First-principles data

PbNi7Al16O32 (No. 8) by r2SCAN+U → volume per atom 9.7 Å^3/atom
La2Cu2Ag (No. 65) by r2SCAN → volume per atom 23.2 Å^3/atom
BaNd2NiO5 (No. 71) by HSE06 (remark: 4f levels left out) → calculated electronic band gap 3.48 eV
L11 NiCu(01-12) by r2SCAN → surface energy σ 1.89 J/m2
Sm3Rh2Ge3 (Cmcm) by r2SCAN → ΔEf -0.99 eV/atom
Tl2F3 (No. 12) by r2SCAN → G 8 GPa, elastic modulus (E) 21 GPa
NdNiB5O10 (No. 14) by r2SCAN (remark: 4f levels left out) → calculated electronic band gap 2.73 eV
MgAl6O10 (No. 8), potassium interstitial defect (K_i) by r2SCAN → change in cell volume induced by one extra potassium atom 22.8 Å³, total magnetic moment of the cell with one extra K atom relative to the pristine cell 0.00 μB
Ta3Pd (Pm-3n), (210) surface by r2SCAN → WF 4.23 eV
Gd2WO6 (P212121) by r2SCAN+U → ρ 8.14 g/cm3, formation energy ΔEcp relative to the most competing phases 9 meV per atom
CaTi3O7 (No. 62) by an optimally tuned hybrid → calculated electronic band gap 5.86 eV
In4As3P (No. 215) by HSE06 with spin-orbit coupling → calculated electronic band gap 0.55 eV
B2 IrAl(110) (No. 221) by PBEsol → surface energy σ 2.03 J/m2
Ti2PtAl3(001) (No. 65) by r2SCAN → surface energy σ 2.00 J/m2
Y5Te2 (No. 15) by r2SCAN → volume per atom 31.2 Å^3/atom
Y16WMo15O48(10-1) (No. 2) by r2SCAN+U → surface energy σ 1.62 J/m2
Ag2ZnSnTeSe3 (No. 8) by r2SCAN+rVV10 → volume per atom 27.2 Å^3/atom
Zr2V3Si4 (No. 62) by r2SCAN → volume per atom 14.9 Å^3/atom
LiVMoO6 (Cm), (10-1) surface by r2SCAN → surface energy σ 0.48 J/m2
Ba3Si6O12N2(11-21) (No. 147) by r2SCAN → surface energy σ 0.98 J/m2
Sn16PoS31 (No. 160) by r2SCAN → ρ 4.45 g/cm3, formation energy ΔEcp relative to the most competing phases 17 meV per atom, cohesive energy 3.50 eV/atom
InSbSe (Pm) by HSE06 → calculated minimum direct band gap 1.67 eV, calculated Eg^SOC 1.31 eV
La8Ge5Bi (I-4), interstitial F by r2SCAN → F binding energy (one added atom) 4.91 eV, change in cell volume induced by one extra fluorine atom 15.2 Å³, total magnetic moment of the cell with one extra F atom relative to the pristine cell 1.13 μB
1T-RhTe2 (P-3m1) by r2SCAN+D4 → elongation of the crystal's equilibrium form 1, flatness of the equilibrium crystal shape 2, fractional area of the dominant set of symmetry-equivalent faces on the Wulff polyhedron 40 %, average surface energy of the equilibrium crystal shape 0.61 J/m2, energy of formation for a particle 5 nanometres in size -0.308 eV/atom, sphericity of the equilibrium crystal shape 0.85